At the r²SCAN+rVV10 level, C₁₇H₂₀F₂N₄O₃S (P1) shows a hole effective mass at 14° from the a axis of 4.2 m₀ and a hole effective mass mh* at 14° from the b* axis of 16 m₀.
According to r²SCAN+U+rVV10, LiTl2TiBr6 (C2/m) has an effective mass of holes at 2° to the c-axis of 1.8 m₀, an effective hole mass along a direction tilted 2° from the normal to the b–c plane of 9.2 m₀ and a b-axis hole mass mh,b of 14 m₀.